Relaxed structures from a DFT study of Cl on S's site next to Nb on Mo's site in MoS2 (P63/mmc); 2H polytype, at the measured lattice

They can include metastable forms, forms that only their symmetry keeps from distorting, and reference structures, such as a clean host or a free molecule. Many lattices were held, and may come from another functional. Learned potentials proposed many of the starting structures, and made any amorphous part.

A supercell with the defect (1 Cl, 39 Mo, 1 Nb and 79 S atoms), relaxed in r2SCAN:
120
Lattice="12.676 0 0 1.5845 -2.7444 -12.324 1.5845 13.7222 0" pbc="T T T"
Cl 3.166 -1.803 -10.89
S 6.353 -1.83 -10.796
S 9.505 -1.832 -10.795
S 12.657 -1.831 -10.796
S 4.763 0.933 -10.801
S 7.926 0.921 -10.799
S 11.084 0.919 -10.799
S 14.246 0.932 -10.801
S 3.165 3.653 -10.792
S 6.341 3.666 -10.796
S 9.508 3.66 -10.795
S 12.667 3.663 -10.796
S 4.751 6.395 -10.791
S 7.93 6.393 -10.794
S 11.088 6.403 -10.792
S 14.249 6.388 -10.793
S 3.128 9.116 -10.813
S 6.373 9.118 -10.813
S 9.51 9.145 -10.792
S 12.668 9.143 -10.791
Mo 1.556 -0.893 -9.251
Mo 4.777 -0.892 -9.251
Mo 7.925 -0.91 -9.245
Mo 11.084 -0.911 -9.244
Mo 3.166 1.82 -9.24
Mo 6.341 1.837 -9.245
Mo 9.506 1.832 -9.241
Mo 12.667 1.836 -9.244
Mo 4.752 4.567 -9.238
Mo 7.927 4.57 -9.237
Mo 11.088 4.573 -9.236
Mo 14.252 4.564 -9.237
Mo 3.155 7.298 -9.24
Mo 6.346 7.299 -9.24
Mo 9.507 7.315 -9.235
Mo 12.672 7.313 -9.235
Nb 4.751 10.033 -9.244
Mo 7.931 10.068 -9.238
Mo 11.089 10.061 -9.236
Mo 14.247 10.066 -9.238
S 1.569 0.91 -7.687
S 4.765 0.911 -7.688
S 7.922 0.918 -7.687
S 11.087 0.917 -7.686
S 3.166 3.649 -7.685
S 6.339 3.659 -7.683
S 9.507 3.656 -7.68
S 12.669 3.656 -7.681
S 4.751 6.397 -7.687
S 7.926 6.395 -7.68
S 11.089 6.402 -7.679
S 14.252 6.39 -7.68
S 3.144 9.124 -7.666
S 6.357 9.126 -7.667
S 9.508 9.149 -7.681
S 12.67 9.147 -7.681
S 4.751 11.926 -7.711
S 7.919 11.906 -7.692
S 11.089 11.896 -7.685
S 14.259 11.904 -7.691
S 1.585 -0.917 -4.639
S 4.755 -0.916 -4.639
S 7.923 -0.915 -4.637
S 11.091 -0.915 -4.638
S 3.17 1.83 -4.64
S 6.34 1.83 -4.638
S 9.507 1.83 -4.638
S 12.676 1.83 -4.639
S 1.585 4.575 -4.639
S 4.755 4.575 -4.638
S 7.923 4.575 -4.637
S 11.092 4.576 -4.638
S 3.17 7.318 -4.638
S 6.339 7.318 -4.638
S 9.508 7.319 -4.637
S 12.677 7.319 -4.637
S 4.755 10.063 -4.64
S 7.924 10.064 -4.638
S 11.092 10.064 -4.637
S 14.261 10.064 -4.638
Mo 1.585 0.915 -3.086
Mo 4.755 0.914 -3.085
Mo 7.923 0.915 -3.083
Mo 11.091 0.915 -3.084
Mo 3.17 3.661 -3.084
Mo 6.339 3.66 -3.083
Mo 9.508 3.66 -3.083
Mo 12.677 3.661 -3.084
Mo 1.586 6.405 -3.083
Mo 4.754 6.404 -3.083
Mo 7.923 6.405 -3.082
Mo 11.092 6.405 -3.082
Mo 3.17 9.149 -3.084
Mo 6.339 9.149 -3.083
Mo 9.508 9.149 -3.082
Mo 12.677 9.149 -3.082
Mo 4.755 11.892 -3.083
Mo 7.923 11.893 -3.082
Mo 11.092 11.893 -3.082
Mo 14.26 11.893 -3.083
S 3.171 1.83 -1.532
S 6.339 1.83 -1.528
S 9.508 1.83 -1.528
S 12.676 1.831 -1.532
S 1.585 4.575 -1.529
S 4.754 4.575 -1.528
S 7.923 4.575 -1.528
S 11.092 4.575 -1.528
S 3.17 7.32 -1.528
S 6.339 7.32 -1.528
S 9.508 7.32 -1.527
S 12.677 7.32 -1.527
S 1.586 10.063 -1.528
S 4.754 10.063 -1.529
S 7.923 10.064 -1.527
S 11.092 10.064 -1.527
S 3.17 12.807 -1.53
S 6.339 12.809 -1.528
S 9.508 12.809 -1.527
S 12.676 12.809 -1.528

A supercell with the defect (39 Mo, 1 Nb and 80 S atoms, charge -1), relaxed in r2SCAN:
120
Lattice="12.676 0 0 1.5845 -2.7444 -12.324 1.5845 13.7222 0" pbc="T T T"
S 3.2 -1.848 -10.814
S 6.343 -1.833 -10.799
S 9.498 -1.834 -10.799
S 12.641 -1.848 -10.815
S 4.751 0.917 -10.793
S 7.92 0.914 -10.796
S 11.09 0.916 -10.793
S 14.259 0.957 -10.814
S 3.171 3.674 -10.798
S 6.336 3.662 -10.796
S 9.505 3.659 -10.797
S 12.671 3.673 -10.798
S 4.754 6.41 -10.797
S 7.923 6.401 -10.798
S 11.086 6.406 -10.799
S 14.258 6.41 -10.797
S 6.344 9.141 -10.799
S 9.505 9.145 -10.798
S 12.667 9.142 -10.799
S 3.167 9.152 -10.793
Nb 1.582 -0.912 -9.242
Mo 4.768 -0.917 -9.242
Mo 7.92 -0.92 -9.243
Mo 11.073 -0.917 -9.243
Mo 6.337 1.832 -9.243
Mo 9.504 1.83 -9.243
Mo 3.174 1.851 -9.243
Mo 12.667 1.85 -9.243
Mo 4.754 4.584 -9.243
Mo 7.921 4.574 -9.243
Mo 11.087 4.582 -9.243
Mo 14.258 4.585 -9.243
Mo 3.167 7.323 -9.242
Mo 6.342 7.316 -9.242
Mo 9.504 7.318 -9.242
Mo 12.668 7.318 -9.243
Mo 4.764 10.05 -9.242
Mo 7.925 10.059 -9.242
Mo 11.085 10.059 -9.242
Mo 14.247 10.05 -9.242
S 4.751 0.917 -7.692
S 7.92 0.914 -7.689
S 11.09 0.916 -7.693
S 1.583 0.959 -7.671
S 3.17 3.675 -7.687
S 6.336 3.662 -7.689
S 9.505 3.66 -7.689
S 12.671 3.674 -7.687
S 4.754 6.411 -7.687
S 7.923 6.401 -7.687
S 11.086 6.406 -7.686
S 14.258 6.411 -7.688
S 6.344 9.141 -7.686
S 9.505 9.145 -7.686
S 12.667 9.142 -7.686
S 3.167 9.152 -7.691
S 4.785 11.875 -7.67
S 7.928 11.889 -7.686
S 11.082 11.889 -7.686
S 14.225 11.875 -7.67
S 1.585 -0.915 -4.639
S 4.754 -0.915 -4.637
S 7.923 -0.915 -4.637
S 11.091 -0.915 -4.637
S 3.169 1.829 -4.637
S 6.338 1.829 -4.637
S 9.507 1.829 -4.637
S 12.675 1.829 -4.636
S 1.584 4.573 -4.636
S 4.754 4.573 -4.637
S 7.923 4.573 -4.637
S 11.092 4.573 -4.636
S 3.169 7.317 -4.637
S 6.338 7.317 -4.637
S 9.507 7.317 -4.636
S 12.676 7.317 -4.636
S 4.753 10.061 -4.637
S 7.923 10.062 -4.637
S 11.092 10.062 -4.637
S 14.261 10.061 -4.637
Mo 1.585 0.914 -3.082
Mo 4.754 0.914 -3.081
Mo 7.923 0.915 -3.082
Mo 11.092 0.914 -3.08
Mo 3.169 3.658 -3.082
Mo 6.338 3.659 -3.081
Mo 9.507 3.659 -3.082
Mo 12.676 3.658 -3.08
Mo 1.585 6.402 -3.081
Mo 4.754 6.403 -3.081
Mo 7.923 6.403 -3.081
Mo 11.092 6.403 -3.081
Mo 3.169 9.147 -3.081
Mo 6.338 9.147 -3.082
Mo 9.507 9.147 -3.082
Mo 12.677 9.147 -3.082
Mo 4.753 11.892 -3.083
Mo 7.923 11.892 -3.082
Mo 11.092 11.892 -3.082
Mo 14.261 11.892 -3.083
S 3.169 1.829 -1.526
S 6.338 1.829 -1.526
S 9.507 1.83 -1.526
S 12.676 1.829 -1.525
S 1.585 4.573 -1.526
S 4.754 4.573 -1.526
S 7.923 4.573 -1.526
S 11.091 4.573 -1.526
S 3.169 7.318 -1.526
S 6.338 7.318 -1.526
S 9.507 7.318 -1.526
S 12.676 7.318 -1.526
S 1.585 10.063 -1.527
S 4.754 10.063 -1.527
S 7.922 10.063 -1.527
S 11.092 10.062 -1.527
S 3.169 12.806 -1.528
S 6.338 12.806 -1.527
S 9.507 12.807 -1.527
S 12.677 12.806 -1.527
